| Formula | Case | Method | Remark | Result |
|---|---|---|---|---|
| gas-phase reaction Ga(NMe2)2(OiPr) → Ga(NMe2)2 + OiPr | - | a collision-limit estimate on r2SCAN-D4//PBE0-D3(BJ) | not checked against measurements | log10 of the upper limit to the high-pressure-limit rate constant (s⁻¹) at 200 °C -19.0; log10 of the upper limit to the high-pressure-limit rate constant (s⁻¹) at 300 °C -12.2; log10 of the upper limit to the high-pressure-limit rate constant (s⁻¹) at 400 °C -7.4 |
| gas-phase reaction V(OEt)4 → V(OEt)3 + OEt | - | a collision-limit estimate on ωB97M(2)//PBE0-D3(BJ) | not checked against measurements | log10 of the upper limit to the high-pressure-limit rate constant (s⁻¹) at 200 °C -18.8; log10 of the upper limit to the high-pressure-limit rate constant (s⁻¹) at 300 °C -11.9; log10 of the upper limit to the high-pressure-limit rate constant (s⁻¹) at 400 °C -7.0 |
| gas-phase reaction AlCl3(CO) → AlCl3 + CO | - | a collision-limit estimate on r2SCAN-D4//PBE0-D3(BJ) | not checked against measurements | log10 of the upper limit to the high-pressure-limit rate constant (s⁻¹) at 200 °C 10.8; log10 of the upper limit to the high-pressure-limit rate constant (s⁻¹) at 300 °C 11.9; log10 of the upper limit to the high-pressure-limit rate constant (s⁻¹) at 400 °C 12.7 |
| gas-phase reaction BCl3(PMe3) → BCl3 + PMe3 | - | a collision-limit estimate on ωB97M(2)//PBE0-D3(BJ) | not checked against measurements | log10 of the upper limit to the high-pressure-limit rate constant (s⁻¹) at 200 °C 5.1; log10 of the upper limit to the high-pressure-limit rate constant (s⁻¹) at 300 °C 7.4; log10 of the upper limit to the high-pressure-limit rate constant (s⁻¹) at 400 °C 9.0 |
| the gas-phase reaction ZnH(nPr) → ZnH + nPr | - | a collision-limit estimate on PBE0-D3(BJ) | not checked against measurements | log10 of the upper limit to the high-pressure-limit rate constant (s⁻¹) at 200 °C -11.8; log10 of the upper limit to the high-pressure-limit rate constant (s⁻¹) at 300 °C -6.6; log10 of the upper limit to the high-pressure-limit rate constant (s⁻¹) at 400 °C -2.9 |
| gas-phase reaction SiH3(StBu) → SiH3 + StBu | - | a collision-limit estimate on r2SCAN-D4//PBE0-D3(BJ) | not checked against measurements | log10 of the upper limit to the high-pressure-limit rate constant (s⁻¹) at 200 °C -18.6; log10 of the upper limit to the high-pressure-limit rate constant (s⁻¹) at 300 °C -12.2; log10 of the upper limit to the high-pressure-limit rate constant (s⁻¹) at 400 °C -7.7 |
| the gas-phase reaction LaBr2 → LaBr + Br | - | a collision-limit estimate on r2SCAN-D4//PBE0-D3(BJ) | not checked against measurements; a ground state's spin is unsure | log10 of the upper limit to the high-pressure-limit rate constant (s⁻¹) at 200 °C -34.3; log10 of the upper limit to the high-pressure-limit rate constant (s⁻¹) at 300 °C -25.7; log10 of the upper limit to the high-pressure-limit rate constant (s⁻¹) at 400 °C -19.6 |
| gas-phase reaction MoF5 → MoF4 + F | - | a collision-limit estimate on r2SCAN-D4//PBE0-D3(BJ) | not checked against measurements | log10 of the upper limit to the high-pressure-limit rate constant (s⁻¹) at 200 °C -29.6; log10 of the upper limit to the high-pressure-limit rate constant (s⁻¹) at 300 °C -21.5; log10 of the upper limit to the high-pressure-limit rate constant (s⁻¹) at 400 °C -15.8 |
| gas-phase reaction ZnCl2(PMe3) → ZnCl2 + PMe3 | - | a collision-limit estimate on CCSD(T)//PBE0-D3(BJ) | not checked against measurements | log10 of the upper limit to the high-pressure-limit rate constant (s⁻¹) at 200 °C 5.5; log10 of the upper limit to the high-pressure-limit rate constant (s⁻¹) at 300 °C 7.4; log10 of the upper limit to the high-pressure-limit rate constant (s⁻¹) at 400 °C 8.8 |
| gas-phase reaction InCl2(SMe) → InCl2 + SMe | - | a collision-limit estimate on PBE0-D3(BJ) | not checked against measurements | log10 of the upper limit to the high-pressure-limit rate constant (s⁻¹) at 200 °C -10.7; log10 of the upper limit to the high-pressure-limit rate constant (s⁻¹) at 300 °C -5.6; log10 of the upper limit to the high-pressure-limit rate constant (s⁻¹) at 400 °C -2.0 |
| gas-phase reaction CH2F2 → CH2F + F | - | a collision-limit estimate on ωB97M-V//PBE0-D3(BJ) | not checked against measurements | log10 of the upper limit to the high-pressure-limit rate constant (s⁻¹) at 200 °C -37.3; log10 of the upper limit to the high-pressure-limit rate constant (s⁻¹) at 300 °C -27.7; log10 of the upper limit to the high-pressure-limit rate constant (s⁻¹) at 400 °C -20.9 |
| gas-phase reaction HfBr(NMe2)3 → HfBr(NMe2)2 + NMe2 | - | a collision-limit estimate on ωB97M-V//PBE0-D3(BJ) | not checked against measurements | log10 of the upper limit to the high-pressure-limit rate constant (s⁻¹) at 200 °C -24.1; log10 of the upper limit to the high-pressure-limit rate constant (s⁻¹) at 300 °C -16.3; log10 of the upper limit to the high-pressure-limit rate constant (s⁻¹) at 400 °C -10.8 |
| gas-phase reaction AsCl2(SH) → AsCl2 + SH | - | a collision-limit estimate on ωB97M(2)//PBE0-D3(BJ) | not checked against measurements | log10 of the upper limit to the high-pressure-limit rate constant (s⁻¹) at 200 °C -9.9; log10 of the upper limit to the high-pressure-limit rate constant (s⁻¹) at 300 °C -5.2; log10 of the upper limit to the high-pressure-limit rate constant (s⁻¹) at 400 °C -1.9 |
| the gas-phase reaction AlMeCl2(NH3) → AlMeCl2 + NH3 | - | a collision-limit estimate on CCSD(T)//PBE0-D3(BJ) | not checked against measurements | log10 of the upper limit to the high-pressure-limit rate constant (s⁻¹) at 200 °C 2.7; log10 of the upper limit to the high-pressure-limit rate constant (s⁻¹) at 300 °C 5.2; log10 of the upper limit to the high-pressure-limit rate constant (s⁻¹) at 400 °C 6.9 |
| the gas-phase reaction [Cu(OH)]2 → 2 Cu(OH) | - | a collision-limit estimate on ωB97M-V//PBE0-D3(BJ) | not checked against measurements; unsure, as CCSD(T) disagrees | log10 of the upper limit to the high-pressure-limit rate constant (s⁻¹) at 200 °C -3.9; log10 of the upper limit to the high-pressure-limit rate constant (s⁻¹) at 300 °C -0.3; log10 of the upper limit to the high-pressure-limit rate constant (s⁻¹) at 400 °C 2.2 |
| gas-phase reaction Li(nacnac) → Li + nacnac | nacnac: N,N'-dimethyl-2,4-pentanediiminato | a collision-limit estimate on PBE0-D3(BJ) | not checked against measurements | log10 of the upper limit to the high-pressure-limit rate constant (s⁻¹) at 200 °C -24.1; log10 of the upper limit to the high-pressure-limit rate constant (s⁻¹) at 300 °C -16.9; log10 of the upper limit to the high-pressure-limit rate constant (s⁻¹) at 400 °C -11.7 |
| the gas-phase reaction WCl5(NH2Me) → WCl5 + MeNH2 | - | a collision-limit estimate on PBE0-D3(BJ) | not checked against measurements; spin-orbit coupling is treated only roughly | log10 of the upper limit to the high-pressure-limit rate constant (s⁻¹) at 200 °C 4.1; log10 of the upper limit to the high-pressure-limit rate constant (s⁻¹) at 300 °C 6.6; log10 of the upper limit to the high-pressure-limit rate constant (s⁻¹) at 400 °C 8.2 |
| gas-phase reaction MoCl4(OH) → MoCl3(OH) + Cl | - | a collision-limit estimate on CCSD(T)//PBE0-D3(BJ) | not checked against measurements | log10 of the upper limit to the high-pressure-limit rate constant (s⁻¹) at 200 °C -6.0; log10 of the upper limit to the high-pressure-limit rate constant (s⁻¹) at 300 °C -2.0; log10 of the upper limit to the high-pressure-limit rate constant (s⁻¹) at 400 °C 0.9 |
| gas-phase reaction Sc(guan)3 → Sc(guan)2 + guan | guan: N,N'-diisopropyl-2-dimethylamidoguanidinato | a collision-limit estimate on PBE0-D3(BJ) | not checked against measurements; the functionals disagree widely | log10 of the upper limit to the high-pressure-limit rate constant (s⁻¹) at 200 °C -26.2; log10 of the upper limit to the high-pressure-limit rate constant (s⁻¹) at 300 °C -17.5; log10 of the upper limit to the high-pressure-limit rate constant (s⁻¹) at 400 °C -11.5 |
| the gas-phase reaction AlMe2(GeH3) → AlMe2 + GeH3 | - | a collision-limit estimate on ωB97M-V//PBE0-D3(BJ) | not checked against measurements | log10 of the upper limit to the high-pressure-limit rate constant (s⁻¹) at 200 °C -15.5; log10 of the upper limit to the high-pressure-limit rate constant (s⁻¹) at 300 °C -9.9; log10 of the upper limit to the high-pressure-limit rate constant (s⁻¹) at 400 °C -6.0 |
| gas-phase reaction InH2Ph → InH2 + Ph | - | a collision-limit estimate on r2SCAN-D4//PBE0-D3(BJ) | not checked against measurements | log10 of the upper limit to the high-pressure-limit rate constant (s⁻¹) at 200 °C -13.0; log10 of the upper limit to the high-pressure-limit rate constant (s⁻¹) at 300 °C -7.6; log10 of the upper limit to the high-pressure-limit rate constant (s⁻¹) at 400 °C -3.8 |
| gas-phase reaction IrCl4 → IrCl3 + Cl | - | a collision-limit estimate on r2SCAN-D4//PBE0-D3(BJ) | not checked against measurements; a ground state's spin is unsure | log10 of the upper limit to the high-pressure-limit rate constant (s⁻¹) at 200 °C -12.0; log10 of the upper limit to the high-pressure-limit rate constant (s⁻¹) at 300 °C -6.9; log10 of the upper limit to the high-pressure-limit rate constant (s⁻¹) at 400 °C -3.4 |
| the gas-phase reaction [TiF4]2 → 2 TiF4 | - | a collision-limit estimate on CCSD(T)//PBE0-D3(BJ) | not checked against measurements | log10 of the upper limit to the high-pressure-limit rate constant (s⁻¹) at 200 °C 12.0; log10 of the upper limit to the high-pressure-limit rate constant (s⁻¹) at 300 °C 13.0 |
| gas-phase reaction SeMe(OtBu) → SeMe + OtBu | - | a collision-limit estimate on CCSD(T)//PBE0-D3(BJ) | not checked against measurements | log10 of the upper limit to the high-pressure-limit rate constant (s⁻¹) at 200 °C -6.8; log10 of the upper limit to the high-pressure-limit rate constant (s⁻¹) at 300 °C -2.4; log10 of the upper limit to the high-pressure-limit rate constant (s⁻¹) at 400 °C 0.8 |
| gas-phase reaction YCl2(NEtMe) → YCl2 + NEtMe | - | a collision-limit estimate on ωB97M-V//PBE0-D3(BJ) | not checked against measurements | log10 of the upper limit to the high-pressure-limit rate constant (s⁻¹) at 200 °C -21.4; log10 of the upper limit to the high-pressure-limit rate constant (s⁻¹) at 300 °C -14.2; log10 of the upper limit to the high-pressure-limit rate constant (s⁻¹) at 400 °C -9.2 |
| the gas-phase reaction Ga(NMe2) → Ga + NMe2 | - | a collision-limit estimate on r2SCAN-D4//PBE0-D3(BJ) | not checked against measurements | log10 of the upper limit to the high-pressure-limit rate constant (s⁻¹) at 200 °C -15.3; log10 of the upper limit to the high-pressure-limit rate constant (s⁻¹) at 300 °C -9.7; log10 of the upper limit to the high-pressure-limit rate constant (s⁻¹) at 400 °C -5.8 |
| gas-phase reaction Zr(NMe2)3(NSi2H6) → Zr(NMe2)3 + NSi2H6 | NSi2H6: disilylamido | a collision-limit estimate on CCSD(T)//PBE0-D3(BJ) | not checked against measurements | log10 of the upper limit to the high-pressure-limit rate constant (s⁻¹) at 200 °C -32.7; log10 of the upper limit to the high-pressure-limit rate constant (s⁻¹) at 300 °C -23.6; log10 of the upper limit to the high-pressure-limit rate constant (s⁻¹) at 400 °C -17.2 |
| gas-phase reaction Al(iPr)3 → Al(iPr)2 + iPr | - | a collision-limit estimate on r2SCAN-D4//PBE0-D3(BJ) | not checked against measurements | log10 of the upper limit to the high-pressure-limit rate constant (s⁻¹) at 200 °C -9.1; log10 of the upper limit to the high-pressure-limit rate constant (s⁻¹) at 300 °C -4.0; log10 of the upper limit to the high-pressure-limit rate constant (s⁻¹) at 400 °C -0.5 |
| the gas-phase reaction TiH(OMe)3 → TiH(OMe)2 + OMe | - | a collision-limit estimate on ωB97M-V//PBE0-D3(BJ) | not checked against measurements; unsure, as CCSD(T) disagrees | log10 of the upper limit to the high-pressure-limit rate constant (s⁻¹) at 200 °C -25.3; log10 of the upper limit to the high-pressure-limit rate constant (s⁻¹) at 300 °C -17.4; log10 of the upper limit to the high-pressure-limit rate constant (s⁻¹) at 400 °C -11.9 |
| gas-phase reaction [Ga(NH2)]2 → 2 Ga(NH2) | - | a collision-limit estimate on CCSD(T)//PBE0-D3(BJ) | not checked against measurements | log10 of the upper limit to the high-pressure-limit rate constant (s⁻¹) at 200 °C 8.9; log10 of the upper limit to the high-pressure-limit rate constant (s⁻¹) at 300 °C 10.5; log10 of the upper limit to the high-pressure-limit rate constant (s⁻¹) at 400 °C 11.5 |
| the gas-phase reaction Mg(CF3)2 → Mg(CF3) + CF3 | - | a collision-limit estimate on ωB97M(2)//PBE0-D3(BJ) | not checked against measurements | log10 of the upper limit to the high-pressure-limit rate constant (s⁻¹) at 200 °C -10.4; log10 of the upper limit to the high-pressure-limit rate constant (s⁻¹) at 300 °C -5.4; log10 of the upper limit to the high-pressure-limit rate constant (s⁻¹) at 400 °C -1.8 |
| gas-phase reaction InMe2(nBu) → InMe2 + nBu | - | a collision-limit estimate on ωB97M(2)//PBE0-D3(BJ) | not checked against measurements | log10 of the upper limit to the high-pressure-limit rate constant (s⁻¹) at 200 °C -8.6; log10 of the upper limit to the high-pressure-limit rate constant (s⁻¹) at 300 °C -3.6; log10 of the upper limit to the high-pressure-limit rate constant (s⁻¹) at 400 °C -0.2 |